DFT results

Li2AlGaTe4 [I-4] by DFT-PBEsol -> one-third of the trace of the high-frequency dielectric tensor 6.936, static refractive index n(0) averaged over directions 2.634
rhombohedral MgCd₂Zn₂Se₅ (magnesium cadmium zinc selenide) [R3m], (112̄0) slab, slab thickness = 4.1 Å by DFT-HSE06 -> ionisation energy 6.5 eV
orthorhombic Sc₃InGaN₅ (scandium indium gallium nitride) [Imm2], (0 1 0) slab, slab thickness = 9.0 Å by r²SCAN+rVV10 -> specific surface energy 1.3 J/m²
trigonal In₃Cu₂Co₂Sb₃ (indium copper cobalt antimonide) [P3m1], (112̄0) slab, slab thickness = 6.2 Å by DFT-HSE06 -> work function Φ 4.1 eV
thortveitite-type Sc₂Ge₂O₇, Re on the Ge site, 1/6 substitution by DFT-PBEsol (remark: doubtful: two programs disagree under PBEsol) -> substitution energy E_sub 3.2 eV
MoCuO₄-III, Re on the Cu site, 1/4 substitution by DFT-r2SCAN (remark: not the ground state) -> lattice parameter along the a axis 4.647 Å, lattice constant b 4.912 Å, lattice parameter c 5.752 Å, average nearest-neighbor distance at the 4-coordinate dopant site 1.972 Å, relative change in mean atomic volume -1.626 %
trigonal Co₂GaGe₂ (cobalt gallium germanide) [P3̄m1], (0001) slab, slab thickness = 4.7 Å by DFT (LDA) -> specific surface energy 1.2 J/m²
trigonal Ti₂As (titanium arsenide) [P31m] by DFT-PBEsol -> electronic DOS in a window of about ±0.4 eV centered on the Fermi energy 0.963 states/eV per atom
tetragonal Hf₂MoSi₂ (hafnium molybdenum silicide) [P4/mbm], (1 0 0) slab, slab thickness = 9.9 Å by DFT-r2SCAN -> electronic DOS in a window of about ±0.2 eV centered on the Fermi energy 0.730 states/eV per atom
trigonal Sc₃In₂AlN₆ (scandium indium aluminum nitride) [P3̄m1], O on the N site (site 3 of 3), 1/18 substitution by DFT (LDA) (remark: doubtful: it includes the strain energy of another functional's geometry) -> substitution energy E_sub -1.8 eV
trigonal Al₄Ga₂N₃As₃ [P3m1], Te on the As site (next to 1 Al and 3 Ga), 1/9 substitution by r²SCAN+SOC -> electronic DOS in a window of about ±0.4 eV centered on the Fermi energy 0.101 states/eV per atom
orthorhombic Zr-Pd-In compound ZrPdIn₂ [Cmcm] by DFT-r2SCAN -> V/N 20 Å³/atom
trigonal SbTe [P3̄m1], Pd on the Sb site (site 2 of 3), 1/24 substitution by rVV10 -> maximum atom-resolved spin moment 0.314 μB
rhombohedral VSnO₂ (vanadium tin oxide) [R3̄m], (112̄0) slab, slab thickness = 9.1 Å by DFT-HSE06 -> magnetization M 0.4 μB per atom
(101̄0) hexagonal Nb-Ru-Co compound Nb₂RuCo₃ surface [P6₃/mmc], slab thickness = 4.1 Å by DFT-PBEsol -> magnetization M 0.1 μB per atom
Sr2RhAuN [P4/mmm] by DFT-HSE06 -> V/N 22 Å³/atom
monoclinic Sc-Ir-Co-Ni compound Sc₄Ir₂CoNi [C2/m] by DFT-PBEsol -> electronic DOS in a window of about ±0.4 eV centered on the Fermi energy 0.516 states/eV per atom
tetragonal Mg-Pd-Al compound Mg₃Pd₁₂Al [P4/mmm], neutral vacancy on the Pd sublattice (site 5 of 5), 32-atom cell, chemical potentials of the pure elements by DFT-PBEsol -> formation enthalpy 1.3 eV
hexagonal ZrRh₆Ge₄ (zirconium rhodium germanide) [P6̄m2], neutral vacancy on the Rh sublattice (5-fold site), 33-atom cell, chemical potentials of the pure elements by DFT-HSE06 (remark: doubtful: it includes the strain energy of another functional's geometry) -> formation enthalpy 1.9 eV
trigonal VHfTaC₃ (vanadium hafnium tantalum carbide) [P3m1], neutral Ta-on-vanadium antisite defect, 24 atoms per supercell by DFT-PBEsol -> electronic DOS in a window of about ±0.4 eV centered on the Fermi energy 0.324 states/eV per atom
CuBO2 [I-42d] by TASK -> calculated min. direct gap 1.678 eV
monoclinic ScSb₃Se₃Te₃ [Cm], neutral interstitial Se, 30 atoms per supercell by HSE06+D3 -> maximum displacement of a host atom from its unrelaxed position 0.832 Å
YSc2O4 [Cmcm], neutral O interstitial, 42-atom cell by DFT-PBEsol -> electronic DOS in a window of about ±0.4 eV centered on the Fermi energy 0.137 states/eV per atom
(1 0 0) tetragonal Mg-Ag-Cu compound MgAg₂Cu surface [I4/mmm], slab thickness = 10.0 Å by EAM (force field) -> specific surface energy 0.9 J/m²